Calculated properties

| Formula | Symmetry | Method | Lowest Γ-point phonon frequency excluding acoustic modes (imaginary reported as negative) [cm-1] |
|---|---|---|---|
| ZrNH | F-43m | PBEsol+U | 351.7 |